* TiWN2 [P63/mmc], (10-10) surface: DFT (PBEsol) surface energy γ 1.7 J/m2
* Bi2S3 [R-3m], (0001) surface: r2SCAN+rVV10 surface energy γ 0.1 J/m2
* TiSnF6 [Cc], (110) surface: DFT (r2SCAN) (remark: may be polar) surface energy γ 0.3 J/m2
* AuCu3-type YSn₃, (110) slab: DFT (r2SCAN) surface energy γ 0.5 J/m2
* cesium trivanadate [P2₁/m], (102) slab: r2SCAN+U surface energy γ 0.3 J/m2
* AlGe₂Si₂As [P3m1], (01-13) slab: DFT (r2SCAN) (remark: may be polar) surface energy γ 1.3 J/m2
* CoAl3 [P63/mmc], (20-21) surface, no spin: DFT (r2SCAN) surface energy γ 1.7 J/m2
* LiCa3Ni8O16 [Pm], (100) surface: DFT (r2SCAN) surface energy γ 1.1 J/m2
* Cs₆Ta₅ReOCl₄F₃₀ [P1], (10-1) slab: r2SCAN+rVV10 surface energy γ 0.2 J/m2
* PbIn₂S₄ (lead indium sulfide) [Pnma], (100) slab, alternative slab cut: DFT (r2SCAN) surface energy γ 0.4 J/m2
* Mg₃GaO (magnesium gallium oxide) [Pm-3m], (100) slab: DFT (PBEsol) surface energy γ 0.9 J/m2
* MnP-type platinum monogermanide [Pnma], (011) slab: DFT (r2SCAN) surface energy γ 1.0 J/m2
* Sc₃C₄ (scandium carbide) [P4/mnc], (101) slab: DFT (r2SCAN) surface energy γ 1.1 J/m2
* Zr₂BSe [R-3m], (0001) slab: DFT (r2SCAN) surface energy γ 1.3 J/m2
* TbNiC2 [Amm2], (111) surface, no spin: DFT (r2SCAN) surface energy γ 1.5 J/m2
* Hf₂ReB₂ (hafnium rhenium boride) [P4/mbm], (111) slab: DFT (r2SCAN) surface energy γ 3.4 J/m2
* Mg₂HgCdZn₂As₄ [I4₁cd], (001) slab: DFT (r2SCAN) surface energy γ 0.5 J/m2
* BaO₃ (barium oxide) [Aea2], (100) slab: DFT (r2SCAN) surface energy γ 0.4 J/m2
* TlInGaI₃ (thallium indium gallium iodide) [P2₁/m], (012) slab: r2SCAN+rVV10 surface energy γ 0.2 J/m2
* Na₆LiSc₁₄As₇S₁₄ [P-3], (3-1-22) slab: r2SCAN+rVV10 surface energy γ 0.7 J/m2
* Mg₄HgCd₃Zn₄As₈ [C2/c], (11-2) slab: DFT (r2SCAN) surface energy γ 0.4 J/m2
* Na₃MgBiSe (sodium magnesium bismuth selenide) [Cc], (010) slab: r2SCAN+rVV10 surface energy γ 0.4 J/m2
* Li₂SnS₃ (lithium tin sulfide) [C2/m], (131) slab: r2SCAN+rVV10 surface energy γ 0.5 J/m2
* ScCuAl₄ intermetallic [P4/mmm], (112) slab: DFT (r2SCAN) surface energy γ 1.4 J/m2
* Mn₄GeSi₃ [P2₁], (100) slab: DFT (r2SCAN) surface energy γ 1.6 J/m2
* Rb₁₀Pt₉S₁₄ (rubidium platinum sulfide) [R3m], (0001) slab: DFT (r2SCAN) surface energy γ 0.1 J/m2
* Nb₂CoB₂ (niobium cobalt boride) [P4/mbm], (301) slab: DFT (r2SCAN) surface energy γ 3.2 J/m2
* RbTlSnTeS₂ [Pnma], (001) slab: r2SCAN+rVV10 surface energy γ 0.2 J/m2
* CsTlZnSiTe4 [Fdd2], (001) surface: DFT (r2SCAN) surface energy γ 0.1 J/m2
* ZnBe₄Se₅ (zinc beryllium selenide) [R3m], (11-23) slab: DFT (r2SCAN) surface energy γ 0.5 J/m2
* NiCu4Al5 [C2/m], (201) surface, no spin: DFT (r2SCAN) surface energy γ 1.8 J/m2
* MgRh₂PdBi₂ intermetallic [Cmmm], (111) slab: DFT (r2SCAN) surface energy γ 0.6 J/m2